At the r2SCAN meta-GGA level, an O atom (bonded to 1 In and 3 Zn; 3.36 Å from the defect) at interstitial H (charge +1; as a hydroxyl; nearest metals Zn at 2.4 Å, Zn at 2.4 Å, Zn at 2.5 Å, In at 2.7 Å and Zn at 2.8 Å) in a-In–Ga–Zn–O with cation ratio In:Ga:Zn = 1:1:2 (remark: such values missed their lab check; a learned potential made the glass; includes a lasting rearrangement of the glass) shows a quadrupole coupling C_Q of ¹⁷O of -2.08 MHz and a field-gradient asymmetry η of 0.66.

According to LAK on r2SCAN geometries, an O atom (bonded to 1 In, 1 Ga and 2 Zn; 3.89 Å from the defect) at interstitial H (charge +1; as a hydroxyl; nearest metals Ga at 2.3 Å, Zn at 2.3 Å, Zn at 2.7 Å, Ga at 2.8 Å and In at 3.0 Å) in amorphous InGaZnO4 of low density (5.53 g/cm³) (remark: such values missed their lab check; a learned potential made the glass) has a quadrupole coupling C_Q of ¹⁷O of 2.60 MHz.

At the LAK on r2SCAN geometries level, an O atom (bonded to 1 In, 1 Ga and 2 Zn; 3.35 Å from the defect) at interstitial H (charge -1; as H on metal; nearest metals Zn at 1.8 Å, In at 1.8 Å, Zn at 3.2 Å, Ga at 3.4 Å and Ga at 3.7 Å) in a-In–Ga–Zn–O with cation ratio In:Ga:Zn = 4:1:1 (remark: such values missed their lab check; a learned potential made the glass; usually not the lowest form at this charge; includes a lasting rearrangement of the glass) shows a quadrupole coupling C_Q of ¹⁷O of -3.52 MHz.

According to r2SCAN meta-GGA, an O atom (bonded to 2 Ga and 1 Zn; 2.61 Å from the defect) at interstitial H (charge -1; as H on metal; nearest metals Ga at 1.6 Å, Zn at 2.1 Å, Ga at 2.3 Å, Ga at 2.9 Å and Ga at 3.1 Å) in Ga-Zn-O in the amorphous phase (Ga:Zn at. ratio 2:1) (remark: such values missed their lab check; a learned potential made the glass; usually not the lowest form at this charge; includes a lasting rearrangement of the glass) has a quadrupole coupling C_Q of ¹⁷O of 2.94 MHz and a field-gradient asymmetry η of 0.66.

According to HSE06 on r2SCAN geometries, an O atom (bonded to 2 Ga and 1 Zn; 3.34 Å from the defect) at interstitial H (charge -1; as a hydroxyl; nearest metals Zn at 2.2 Å, Zn at 2.5 Å, Ga at 2.7 Å, Ga at 2.8 Å and Ga at 3.0 Å) in Ga-Zn-O in the amorphous phase (Ga:Zn at. ratio 1:1) (remark: such values missed their lab check; a learned potential made the glass; metals trap two of the electrons; the sign means little, as η is near 1) has a quadrupole coupling C_Q of ¹⁷O of -4.11 MHz.

At the HSE06 on r2SCAN geometries level, an O atom (bonded to 1 In and 2 Ga; 2.76 Å from the defect) at an O vacancy (charge +2; the missing O was bonded to 1 In and 2 Ga; nearest metals Ga at 2.1 Å, Ga at 2.4 Å, In at 2.5 Å, Ga at 3.6 Å and Ga at 3.6 Å) in In-Ga-O in the amorphous phase (In:Ga at. ratio 1:5) (remark: such values missed their lab check; a learned potential made the glass; includes a lasting rearrangement of the glass) shows a quadrupole coupling C_Q of ¹⁷O of 5.64 MHz.

At the LAK on r2SCAN geometries level, an O atom (bonded to 1 Ga and 2 Zn; 2.76 Å from the defect) at an O vacancy (charge +2; the missing O was bonded to 2 In and 1 Zn; nearest metals In at 1.7 Å, In at 2.4 Å, Zn at 2.8 Å, Ga at 3.1 Å and Zn at 3.5 Å) in amorphous In-Ga-Zn oxide (In:Ga:Zn = 2:1:2) (remark: such values missed their lab check; a learned potential made the glass) shows a quadrupole coupling C_Q of ¹⁷O of 4.12 MHz.

According to HSE06 on r2SCAN geometries, an O atom (bonded to 3 In; 3.52 Å from the defect) at an O vacancy (charge 0; the missing O was bonded to 3 In and 1 Ga; nearest metals Ga at 1.7 Å, In at 1.9 Å, In at 2.4 Å, In at 2.9 Å and In at 3.5 Å) in amorphous In-Ga-Zn oxide (In:Ga:Zn = 10:1:1) (remark: such values missed their lab check; a learned potential made the glass) has a quadrupole coupling C_Q of ¹⁷O of 5.52 MHz.

According to HSE06 on r2SCAN geometries, an O atom (bonded to 1 In and 2 Ga; 2.06 Å from the defect) at an O vacancy (charge +2; the missing O was bonded to 1 In and 2 Ga; nearest metals Ga at 1.8 Å, In at 1.9 Å, Ga at 2.9 Å, Ga at 3.2 Å and In at 3.7 Å) in In-Ga-O in the amorphous phase (In:Ga at. ratio 1:1) (remark: such values missed their lab check; a learned potential made the glass) has a quadrupole coupling C_Q of ¹⁷O of 6.41 MHz.

At the HSE06 on r2SCAN geometries level, an O atom (bonded to 3 Ga; 3.62 Å from the defect) at an O vacancy (charge +2; the missing O was bonded to 3 Ga; nearest metals Ga at 2.3 Å, Ga at 2.3 Å, Ga at 2.5 Å, Ga at 3.1 Å and Ga at 3.1 Å) in Ga₂O₃ in the amorphous phase (remark: such values missed their lab check; a learned potential made the glass) shows a quadrupole coupling C_Q of ¹⁷O of 3.55 MHz.

According to r2SCAN meta-GGA, an O atom (bonded to 2 In and 1 Ga; 3.10 Å from the defect) at an O vacancy holding one H (charge +1; as H on metal; the missing O was bonded to 4 In; nearest metals In at 2.0 Å, In at 2.0 Å, In at 2.3 Å, In at 3.6 Å and In at 3.6 Å) in a-In–Ga–Zn–O with cation ratio In:Ga:Zn = 5:1:3 (remark: such values missed their lab check; a learned potential made the glass) has a quadrupole coupling C_Q of ¹⁷O of 5.61 MHz and a field-gradient asymmetry η of 0.37.

According to r2SCAN meta-GGA, an O atom (bonded to 1 Ga and 2 Zn; 3.19 Å from the defect) at an O vacancy with one H 2.9 Å away (charge -1; as H on metal; the missing O was bonded to 1 Ga and 3 Zn; the metals nearest to the vacant site are Zn at 1.7 Å, Ga at 1.7 Å, Zn at 1.7 Å, Zn at 2.6 Å and Zn at 2.9 Å) in a-In–Ga–Zn–O with cation ratio In:Ga:Zn = 1:3:6 (remark: such values missed their lab check; a learned potential made the glass; metals trap two of the electrons, and in HSE06 such forms are almost never as stable as charge +1) has a quadrupole coupling C_Q of ¹⁷O of 4.38 MHz and a field-gradient asymmetry η of 0.32.

According to r2SCAN meta-GGA, an O atom (bonded to 3 In and 1 Ga; 3.12 Å from the defect) at an O vacancy with one H 2.6 Å away (charge -1; as H on metal; the missing O was bonded to 3 In; the metals nearest to the vacant site are In at 1.6 Å, In at 2.2 Å, In at 2.5 Å, In at 2.8 Å and Ga at 3.0 Å) in In-Ga-O in the amorphous phase (In:Ga at. ratio 3:1) (remark: such values missed their lab check; a learned potential made the glass; it may ionize in a larger cell; metals trap two of the electrons, and in HSE06 such forms are almost never as stable as charge +1) has a quadrupole coupling C_Q of ¹⁷O of 2.88 MHz and a field-gradient asymmetry η of 0.71.

According to HSE06 on r2SCAN geometries, an O atom (bonded to 3 In and 1 Ga; 2.86 Å from the defect) at an O vacancy holding two H (charge 0; as one H on metal and a hydroxyl; the missing O was bonded to 2 In and 1 Ga; nearest metals Ga at 1.9 Å, In at 2.3 Å, In at 2.5 Å, Zn at 3.2 Å and Zn at 3.8 Å) in amorphous In-Ga-Zn oxide (In:Ga:Zn = 5:1:6) (remark: such values missed their lab check; a learned potential made the glass; it may ionize in a larger cell) has a quadrupole coupling C_Q of ¹⁷O of -3.78 MHz.

According to HSE06 on r2SCAN geometries, an O atom (bonded to 4 Zn; 2.85 Å from the defect) at an O vacancy (charge 0; the missing O was bonded to 3 Zn; nearest metals Zn at 1.6 Å, Zn at 1.7 Å, Zn at 2.1 Å, Zn at 3.0 Å and Zn at 3.0 Å) in a-In–Ga–Zn–O with cation ratio In:Ga:Zn = 1:1:4 (remark: such values missed their lab check; a learned potential made the glass) has a quadrupole coupling C_Q of ¹⁷O of 2.01 MHz.

At the r2SCAN with semicore states level, an O atom (bonded to 2 In and 2 Zn at 1.90 to 2.32 Å) in In-Zn-O in the amorphous phase (In:Zn at. ratio 1:2) (defect-free, quenched sample 7) (remark: such values missed their lab check; a learned potential made the glass) shows a quadrupole coupling C_Q of ¹⁷O of -3.47 MHz.

At the HSE06 on r2SCAN geometries level, an O atom (bonded to 4 Zn; 3.44 Å from the defect) at an O vacancy (charge +2; the missing O was bonded to 4 Zn; nearest metals Zn at 2.2 Å, Zn at 2.4 Å, Zn at 2.5 Å, Zn at 2.8 Å and Zn at 3.5 Å) in amorphous In-Zn oxide (In:Zn = 1:3) (remark: such values missed their lab check; a learned potential made the glass) shows a quadrupole coupling C_Q of ¹⁷O of -1.49 MHz.

At the LAK on r2SCAN geometries level, an O atom (bonded to 2 In and 1 Zn at 1.98 to 2.16 Å) in amorphous In-Zn oxide (In:Zn = 2:1) (defect-free, quenched sample 4) (remark: such values missed their lab check; a learned potential made the glass) shows a quadrupole coupling C_Q of ¹⁷O of 5.00 MHz.

At the HSE06 on r2SCAN geometries level, an O atom (bonded to 2 In and 2 Ga; 2.43 Å from the defect) at interstitial H (charge +1; as a hydroxyl; nearest metals In at 2.5 Å, In at 2.6 Å, In at 2.8 Å, Ga at 2.8 Å and In at 3.1 Å) in In-Ga-O in the amorphous phase (In:Ga at. ratio 2:1) (remark: such values missed their lab check; a learned potential made the glass) shows a quadrupole coupling C_Q of ¹⁷O of -2.33 MHz.

At the LAK on r2SCAN geometries level, an O atom (bonded to 3 In; 3.39 Å from the defect) at interstitial H (charge -1; as a hydroxyl; nearest metals Zn at 2.5 Å, In at 2.6 Å, In at 2.6 Å, In at 2.7 Å and In at 3.1 Å) in In-Zn-O in the amorphous phase (In:Zn at. ratio 5:1) (remark: such values missed their lab check; a learned potential made the glass; it may ionize in a larger cell; metals trap two of the electrons, and in HSE06 such forms are almost never as stable as charge +1; includes a lasting rearrangement of the glass) shows a quadrupole coupling C_Q of ¹⁷O of 4.05 MHz.

At the HSE06 on r2SCAN geometries level, an O atom (bonded to 1 In and 2 Ga; 2.72 Å from the defect) at an O vacancy holding one H (charge +1; as H on metal; the missing O was bonded to 2 In, 1 Ga and 1 Zn; nearest metals Zn at 2.0 Å, In at 2.2 Å, In at 2.3 Å, Ga at 2.5 Å and In at 3.3 Å) in a-In–Ga–Zn–O with cation ratio In:Ga:Zn = 1:2:1 (remark: such values missed their lab check; a learned potential made the glass) shows a quadrupole coupling C_Q of ¹⁷O of 6.04 MHz.

According to LAK on r2SCAN geometries, an O atom (bonded to 4 Zn; 3.44 Å from the defect) at interstitial H (charge +1; as a hydroxyl; nearest metals Zn at 2.4 Å, In at 2.7 Å, In at 2.7 Å, Zn at 2.9 Å and Zn at 3.0 Å) in a-In–Ga–Zn–O with cation ratio In:Ga:Zn = 2:1:3 (remark: such values missed their lab check; a learned potential made the glass) has a quadrupole coupling C_Q of ¹⁷O of -2.28 MHz.

According to LAK on r2SCAN geometries, an O atom (bonded to 2 In and 1 Ga; to 2 In and 2 Ga without the defect; 3.82 Å from the defect) at an O vacancy (charge +2; the missing O was bonded to 1 In, 2 Ga and 1 Zn; nearest metals Ga at 2.1 Å, Ga at 2.3 Å, In at 2.7 Å, Ga at 3.0 Å and Zn at 3.0 Å) in a-In–Ga–Zn–O with cation ratio In:Ga:Zn = 2:1:1 (remark: such values missed their lab check; a learned potential made the glass; includes a lasting rearrangement of the glass) has a quadrupole coupling C_Q of ¹⁷O of 2.70 MHz.

At the LAK on r2SCAN geometries level, an O atom (bonded to 3 In and 1 Ga at 2.08 to 2.28 Å) in a-In–Ga–Zn–O with cation ratio In:Ga:Zn = 3:1:1 (defect-free, quenched sample 5) (remark: such values missed their lab check; a learned potential made the glass) shows a quadrupole coupling C_Q of ¹⁷O of 1.89 MHz.